First-principles data

* orthorhombic BeIn2S4 (Pnma, orthorhombic): r²SCANh net spin moment 0.0 μ_B/atom
* Ac2Ni2Sn (Immm): r2SCAN net spin moment 0.0 μ_B/atom
* monoclinic BaTlAsP6 (P2_1/m, monoclinic): r2SCAN net spin moment 0.0 μ_B/atom
* rhombohedral ThPa2Hf2P5 (R3m, rhombohedral): r2SCAN net spin moment 0.0 μ_B/atom